DFT results

SrZn3Sb3 (R-3, No. 148) | DFT-r2SCAN (remark: doubtful) | N(E) within ~0.4 eV of E_F: 0.371 states/eV per atom
Hf5Ga2N3 (R-3m, No. 166), neutral Ga antisite on the N site (GaN) (site 1 of 2), 40-atom cell | r2SCAN+SOC | N(E) within ~0.4 eV of E_F: 0.336 states/eV per atom
V2MoFe (Fm-3m, No. 225) | DFT-r2SCAN | N(E) within ~0.4 eV of E_F: 0.568 states/eV per atom
LaPdGaN (P4/nmm, No. 129), neutral La vacancy defect (VLa), 32-atom cell | DFT-PBEsol | N(E) within ~0.4 eV of E_F: 0.323 states/eV per atom